Crystal  Symmetry  Functional  Result  experiment
orthorhombic LiAsO3 (lithium metaarsenate)  Pnna, #52  r²SCANh  computed smallest direct gap 4.42 eV; density ρ 4.88 g/cc; decomposition energy (negative if stable) 42 meV per atom  LiAsO3 (C2/c): density = 3.66 g/cm³ (single crystal, pycnometry)
Rb2NaScF6  Fm-3m  r²SCAN0  computed smallest direct gap 10.76 eV; density ρ 3.77 g/cc; decomposition energy (negative if stable) -43 meV per atom  -
Na2AgI4  C2/m  r²SCAN  computed smallest direct gap 2.30 eV  -
orthorhombic BaSi2O5 (barium disilicate)  Pmn21, #31  HSE06  computed smallest direct gap 6.80 eV  -